Calculated properties

r2SCAN+rVV10 run on Si2Se (Cmcm), sheet, 1 layer finished: electron affinity = 4.66 eV
hybrid DFT (HSE06) run on V3Ag2SbS6 (P-62m, #189), neutral antisite Sb on the Ag sublattice, pure-element reservoirs, 36-atom supercell (remark: doubtful: it includes the strain energy of another functional's geometry) finished: formation energy = -0.61 eV
optB88-vdW run on InNiSb (F-43m, #216), neutral In vacancy, pure-element reservoirs, 24-atom supercell (remark: doubtful: it includes the strain energy of another functional's geometry) finished: formation energy = 0.36 eV
DFT (r2SCAN) run on LaNiAl (P21/c), Ga substituting for Al, 1 in 8 finished: lattice constant a = 5.957 Å, lattice constant b = 6.445 Å, lattice constant c = 8.154 Å, mean distance from the doped site to its 3 nearest neighbours = 2.408 Å, change in volume per atom = -0.316 %
r2SCAN+rVV10 run on Fe2Ga2S5 (P-3m1, #164), nanosheet, N = 2 layers (remark: not the ground state) finished: largest spin moment on one atom = 3.566 μB
r2SCAN+SOC run on BaCu2Si (Pmmn, #59), (010) facet, 13.1 Å thin film finished: computed band gap = 0.00 eV
HISS run on BeZn4S5 (R3m, #160) finished: computed smallest direct gap = 4.191 eV, hole mass (harmonic mean over directions) = 0.450 m_e
DFT (LDA) run on Ba2GeNAs (P21/m, #11), (010) facet, 4.2 Å thin film finished: electron affinity = 2.18 eV
DFT-PBEsol run on Co3Cu2 (R-3m, #166), (10-11) facet, 4.3 Å thin film finished: surface energy = 2.48 J/m²
SG4 run on Ba6Mg2In (Fmmm, #69), (100) facet, 12.1 Å thin film finished: density of states within about 0.2 eV of the Fermi level = 1.156 states/eV per atom
DFT (r2SCAN) run on TiNb2 (I4/mmm), (110) surface, 11.5 Å film finished: surface energy = 2.06 J/m²
DFT (r2SCAN) run on GdP5 (P21/m, #11), (001) facet, 10.4 Å thin film finished: largest spin moment on one atom = 7.062 μB
vdW-DF2 run on Mo12Ir2PtAl (Pmm2, #25), neutral antisite Ir on the Mo sublattice (next to 3 Ir, 10 Mo and 1 Pt), 32 atoms/cell finished: density of states within about 0.4 eV of the Fermi level = 0.855 states/eV per atom
DFT (r2SCAN) run on HfCuGe2 (P4/nmm, #129) finished: formation energy = -0.42 eV per atom
DFT-PBEsol run on RuCu2Al3 (P4/mmm) finished: volume = 13.0 Å³ per atom
hybrid DFT (HSE06) run on Ba7F12Cl2 (P-6, #174) finished: computed widest gap near the Fermi level = 7.600 eV, computed gap between filled and empty levels = 7.600 eV
DFT-PBEsol run on ordered Nb3Te0.5Se0.5 (Pm-3, #200) finished: volume = 17.2 Å³ per atom
hybrid DFT (HSE06) run on FeCr2Se4 (C2/m), (010) surface, 9.0 Å film finished: ionization energy = 5.49 eV
MS0 run on Ta2Pd (Fmmm, #69), (010) facet, 12.8 Å thin film finished: density of states within about 0.2 eV of the Fermi level = 0.820 states/eV per atom
r2SCAN+SOC run on TaNb2WCo8 (P3m1, #156) finished: density of states within about 0.4 eV of the Fermi level = 1.402 states/eV per atom
MACE-MPA-0 (machine-learned potential) run on HfZr2TiN2 (Amm2), (010) surface, 3.8 Å film finished: surface energy = 1.95 J/m²
DFT (r2SCAN) run on Ti4AuSiN2 (P-6m2, #187), Ge substituting for Si, substitution level 1/4 finished: lattice constant a = 3.015 Å, lattice constant c = 13.12 Å, mean distance from the doped site to its 12 nearest neighbours = 2.846 Å, change in volume per atom = 0.451 %
DFT (r2SCAN) run on Sc2AuGa3 (P3m1, #156), (11-20) facet, 4.3 Å thin film finished: mean distance to the nearest neighbour = 2.701 Å, distance between the film's outermost nuclei = 2.627 Å, shortest distance between two atoms = 2.664 Å
DFT-PBEsol run on ZrCoPt2 (I4/mmm, #139) (remark: without LO-TO splitting) finished: highest zone-center phonon = 216 cm⁻¹
DFT-PBEsol run on Li2TaO3 (C2/m), neutral Li vacancy (site 3 of 3), 36-atom cell (remark: doubtful: the moment doesn't fit the electron count, so bands are partly filled on this k-mesh) finished: net spin moment of the cell = 0.687 μB, largest spin moment on one atom = 0.053 μB
DFT (r2SCAN) run on Pd2AuSn4 (R-3m) finished: density of states within about 0.4 eV of the Fermi level = 0.337 states/eV per atom
r2SCAN+rVV10 run on Sc3Ag2Ga4 (C2/m, #12), (001) facet, 14.5 Å thin film finished: surface energy = 1.34 J/m²
DFT (LDA) run on HfZr2Ti3Sn3 (Amm2, #38) (remark: doubtful: it includes the strain energy of another functional's geometry) finished: energy of mixing from ZrTiSn and HfTiSn in the P-62m structure = 0.176 meV/atom
DFT-PBEsol run on Cd3Hg2STe4 (P1, #1), Al substituting for Cd (next to 4 Te), substitution level 1/9 finished: computed gap between filled and empty levels = 0.000 eV
SevenNet-0 (machine-learned potential) run on trigonal BiF3 finished: formation energy = -2.40 eV per atom; vs expt.: BiF3 (phase not stated): formation enthalpy = -216 kcal/mol (298 K)
mBEEF run on K2HgSnSe4 (I-42m, #121), Au substituting for Hg, substitution level 1/4 finished: net spin moment of the cell = 0.999 μB, largest spin moment on one atom = 0.238 μB
SOGGA run on Sn2O3 (R-3) (remark: doubtful) finished: electron effective mass = 1.03 electron masses